Calculated properties

Cu2ZnO4 (I41/amd)
functional: GGA-PBEsol
E − E(I41/a): -9.33 meV/atom

rutile NbO2
functional: DFT-LDA
remark: doubtful: it includes the strain energy of another functional's geometry
E − E(I41/a): 28.98 meV/atom